First-principles data

[r2SCAN+rVV10] Ge3SiTe4 (No. 31): mass density = 5.96 g/cm^3, energy relative to competing phases = 110 meV per atom, E_coh per atom = 3.32 eV per atom
[r2SCAN] BaMgO2 (Cmcm): mass density = 5.11 g/cm^3, energy relative to competing phases = 72 meV per atom, E_coh per atom = 5.15 eV per atom
[r2SCAN+rVV10] Tl2CN2 (thallium carbodiimide) (No. 2): mass density = 7.60 g/cm^3, energy relative to competing phases = 83 meV per atom, E_coh per atom = 4.34 eV per atom
[r2SCAN] CaMn2O4 marokite: mass density = 4.68 g/cm^3, energy relative to competing phases = -43 meV per atom, E_coh per atom = 5.34 eV per atom; vs measured: density 4.64 g/cm³ (marokite, measured specific gravity)
[r2SCAN+rVV10] Ga3SiCN3 (No. 6): mass density = 5.51 g/cm^3, energy relative to competing phases = 42 meV per atom, E_coh per atom = 5.15 eV per atom
[r2SCAN+rVV10] Tl2S (thallium(I) sulfide) (No. 164): mass density = 8.13 g/cm^3, energy relative to competing phases = 18 meV per atom, E_coh per atom = 3.00 eV per atom, Fermi-level density of states = 0.06 per eV per atom; vs measured: Tl2S (R-3): density 8460 kg/m³, or 8.46 g/cm³ (298 K), cohesive energy 2.52 eV per atom (heats of formation)
[PBEsol] Sc2CBi (No. 194): mass density = 7.05 g/cm^3, energy relative to competing phases = -57 meV per atom, Fermi-level density of states = 0.29 per eV per atom
[r2SCAN+U] Ca8Cr7SbF40 (No. 2): mass density = 3.21 g/cm^3, energy relative to competing phases = 33 meV per atom
[r2SCAN+rVV10] Bi7CuSb24Se48 (Cm): mass density = 6.05 g/cm^3, energy relative to competing phases = 34 meV per atom, E_coh per atom = 3.02 eV per atom, Fermi-level density of states = 0.17 per eV per atom
[r2SCAN] NaGaCl4 (sodium tetrachlorogallate) (No. 19): mass density = 2.49 g/cm^3, energy relative to competing phases = -61 meV per atom, E_coh per atom = 3.16 eV per atom
[PBEsol] Zr6FeAl2 (P-62m): mass density = 6.22 g/cm^3, energy relative to competing phases = 11 meV per atom, Fermi-level density of states = 1.21 per eV per atom
[r2SCAN+U] gallium titanium fluoride GaTiF6 (No. 2): mass density = 3.84 g/cm^3, energy relative to competing phases = 0 meV per atom
[r2SCAN+rVV10] sodium magnesium arsenide NaMgAs (No. 129): mass density = 2.99 g/cm^3, energy relative to competing phases = -96 meV per atom, E_coh per atom = 2.79 eV per atom
[r2SCAN] Tm2O2(CN2) (No. 164): mass density = 7.37 g/cm^3, energy relative to competing phases = -60 meV per atom
[r2SCAN+rVV10] Ge2Te3 (No. 2): mass density = 4.97 g/cm^3, energy relative to competing phases = 15 meV per atom, E_coh per atom = 3.17 eV per atom
[r2SCAN] CuSe2 (copper diselenide) (No. 58): mass density = 6.26 g/cm^3, energy relative to competing phases = 2 meV per atom, E_coh per atom = 3.12 eV per atom, Fermi-level density of states = 0.47 per eV per atom
[r2SCAN+D4] stibioclaudetite (SbAsO3): mass density = 5.05 g/cm^3, energy relative to competing phases = -18 meV per atom
[r2SCAN] rubidium samarium oxide RbSmO2 (No. 166): mass density = 6.12 g/cm^3, energy relative to competing phases = -111 meV per atom
[r2SCAN] barium germanide BaGe6 (No. 63): mass density = 5.89 g/cm^3, energy relative to competing phases = 91 meV per atom, E_coh per atom = 3.80 eV per atom, Fermi-level density of states = 0.31 per eV per atom
[r2SCAN] Ta-Mo-Ir compound Ta2MoIr (No. 225): mass density = 16.62 g/cm^3, energy relative to competing phases = 31 meV per atom, E_coh per atom = 7.57 eV per atom, Fermi-level density of states = 0.69 per eV per atom
[r2SCAN+rVV10] silver indium niobium oxide AgIn16Nb15O48 (No. 1): mass density = 5.35 g/cm^3, energy relative to competing phases = 124 meV per atom, E_coh per atom = 5.80 eV per atom, Fermi-level density of states = 0.07 per eV per atom
[PBEsol] titanium mercury carbide Ti5Hg2C3 (No. 166): mass density = 8.34 g/cm^3, energy relative to competing phases = -13 meV per atom, Fermi-level density of states = 0.41 per eV per atom
[r2SCAN] ZrAs (zirconium monoarsenide) (No. 198): mass density = 7.16 g/cm^3, E_coh per atom = 5.37 eV per atom, Fermi-level density of states = 0.411 per eV per atom
[r2SCAN+rVV10] titanium nitride Ti4N (No. 65): mass density = 4.71 g/cm^3, energy relative to competing phases = 35 meV per atom, E_coh per atom = 5.76 eV per atom, Fermi-level density of states = 0.51 per eV per atom